Calculated properties

Within revTPSS, NbGe₂ (space group P6₂22) is found to have a formation energy per atom of -0.5 eV per atom. Experiment gives it a formation enthalpy of -20.8 kcal/mol, or -0.301 eV/atom (298 K).